Calculated properties

CsAgF2 (space group R-3m)
functional: PET-MAD-S 1.6 (machine-learned potential)
bulk modulus: 45 GPa

cubic HgTe
functional: r²SCAN
bulk modulus: 40 GPa
lab value: bulk modulus = 43 GPa (zincblende)

ZrMoPd6 (space group Pmm2, No. 25)
functional: EAM (force field)
bulk modulus: 159 GPa

YAlB2N4 (space group Pm, No. 6)
functional: PET-OMat-S (machine-learned potential)
remark: doubtful: the cell is unstable against strain in DFT
bulk modulus: 165 GPa

WSn2 (space group P6222, No. 180)
functional: GGA-PBE
bulk modulus: 130 GPa

hexagonal WO3 (space group P6/mmm)
functional: PET-OMat-S (machine-learned potential)
bulk modulus: 169 GPa
lab value: WO3 (P21/c): bulk modulus = 27 GPa

zinc-blende GaSb (space group F-43m), at 4 GPa
functional: GGA-PBE
bulk modulus: 64 GPa
lab value: GaSb (F-43m) at ambient pressure: bulk modulus = 56 GPa (polycrystal, 298 K)

TaMo2W4Al (space group P4/mmm)
functional: MACE-MPA-0 (machine-learned potential)
bulk modulus: 287 GPa

Ba2VSbO6 (space group P4/mmm, No. 123)
functional: MACE-MPA-0 (machine-learned potential)
bulk modulus: 129 GPa

rock-salt TiC (space group Fm-3m, No. 225)
functional: GGA-PBE
bulk modulus: 252 GPa
lab value: bulk modulus = 247 GPa (initial value from lattice parameter compression, shock-based marker pressure scale, high-pressure X-ray diffraction)

FeNi3GaAl3 (space group P4mm)
functional: PET-OMat-S (machine-learned potential)
bulk modulus: 160 GPa

B20 CoGe (space group P213, No. 198)
functional: PET-OMat-S (machine-learned potential)
bulk modulus: 147 GPa

TiNbCN (space group P4/mmm, No. 123)
functional: GGA-PBEsol
bulk modulus: 308 GPa

CoPt7Ni6 (space group C2/m, No. 12)
functional: EAM (force field)
bulk modulus: 217 GPa

CSi3 (space group P3m1)
functional: PET-OMat-S (machine-learned potential)
bulk modulus: 112 GPa

HfZrTaN3 (space group P-3m1, No. 164)
functional: PET-OMat-S (machine-learned potential)
bulk modulus: 268 GPa

Ca2PbSn5 (space group Pmmm, No. 47)
functional: PET-MAD-S 1.6 (machine-learned potential)
bulk modulus: 44 GPa

SnGe3S4 (space group Cmmm, No. 65)
functional: PET-OMat-S (machine-learned potential)
bulk modulus: 66 GPa

InGa6As7 (space group R3m, No. 160)
functional: PET-MAD-S 1.6+D3(BJ) (machine-learned potential)
bulk modulus: 63 GPa

AgCl (space group P63mc, No. 186)
functional: GGA-PBEsol
bulk modulus: 39 GPa
lab value: AgCl (Fm-3m): bulk modulus = 44.1 GPa

CdZnSe2 (space group P3m1, No. 156)
functional: GGA-PBEsol
bulk modulus: 57 GPa

NaCl-type SrS
functional: r2SCAN+D3(BJ)
bulk modulus: 54 GPa
lab value: bulk modulus = 58 GPa

TlGa2P3 (space group I-4m2), on the lattice of TlIn2P3
functional: GGA-PBE
bulk modulus: 27 GPa

TiVSi2 (space group R-3m)
functional: PET-MAD-S 1.6 (machine-learned potential)
bulk modulus: 127 GPa